* Y4PtAl3 in Pmm2, #25, Pt-site Ga, 1 in 4: DFT (r2SCAN) substitution energy E_sub 1.30 eV
* YPdBC(1 0 0) in P4/nmm, #129, 11.1 Å film: hybrid DFT (HSE06) density of states N(E) averaged over approximately E_F ± 0.2 eV 0.160 states/eV per atom
* Cs2AlH5 in P4/mmm, #123: MGGAC directional harmonic mean hole mass ⟨1/m_h*⟩⁻¹ 1.127 mₑ
* Bi2In2Sb2Te9, Bi-site Cd in a sheet, 1 in 4: vdW-DF-cx (remark: doubtful: it includes the strain energy of another functional's geometry) substitution energy E_sub 0.45 eV
* Ag3SiTe4 in I-42m: DFT-PBEsol E_f -0.02 eV atom⁻¹
* ZrTiSn in P4/nmm: DFT (r2SCAN) lattice parameter along the a axis 4.028 Å, c 7.753 Å
* Te2Se in R3m: rVV10 E_f 0.05 eV atom⁻¹
* MgLa2Pt3Zn4 in C222, #21, Zn-site Ag (site 1 of 3), 1 in 12: optPBE-vdW density of states N(E) averaged over approximately E_F ± 0.4 eV 0.514 states/eV per atom